We ran r2SCAN on r2SCAN+rVV10 geometries on a Si atom (in C2H6ClSi; bonded to 2 C and Cl, and to O of the surface) of reacted SiMe2Cl2 (split into C2H6ClSi (on Ir and O) and Cl (on Ir)) on Ir(111), with a quarter layer of O in fcc hollows (2×2) (coverage 0.98 per nm²) (remark: other products may be lower) and found that its atoms-in-molecules (AIM) charge on Si in the ground state is 2.89 e, its Bader charge of Si with the core hole (hole charge included) is 2.34 e and its Bader electrons gained by the adsorbate upon core-hole creation (overestimates the charge transfer) is 0.60.

When a surface Hf atom (bonded to 4 O, and to 3 F of the adsorbate; 0.8 Å below the adsorbate-free surface's top heavy atom) beside reacted MoF6 (split into F4Mo (on Hf and O) and 2 × F (on Hf)) on bare monoclinic HfO2(001) (coverage 0.95 per nm²) is calculated with PBEsol ΔSCF on r2SCAN+rVV10 geometries (remark: its lab check passed, but had no case like this; the surface is metastable, as it has a lower form; other products may be lower; less sure for a transition metal in a compound), the Hf 4f7/2 core-level shift with respect to the substrate line is 0.30 eV.